Computed values

When fluorine interstitial at the Σ75 asymmetric grain boundary (3 4̄ 0)/(2 1̄1 10) in face-centered cubic copper, misorientation angle 52.2° (site ranked 3 of 62 from the most stable by a learned potential, 1.04 solute atoms per nm²) is calculated with r²SCAN (remark: may depend on the cell's size), the shortest F-Cu distance is 2.02 Å, the Bader charge of the F solute is -0.78 e and the Voronoi volume of the F solute is 11.8 Å³.